DFT results

[r2SCAN meta-GGA] monoclinic Co₈Ni₄PdPt (space group Pm): density = 10.38 g/cm³, mean distance to the nearest neighbour = 2.470 Å, lattice constant a = 4.410 Å, lattice constant b = 2.544 Å, lattice constant c = 14.45 Å, β of the conventional cell = 95.83 °
[r²SCAN+SOC] tetragonal Ir₂MgMo (space group P4/mmm), platinum dopant on an iridium site, 1 in 16: density of states within about 0.4 eV of the Fermi level = 0.541 states/eV per atom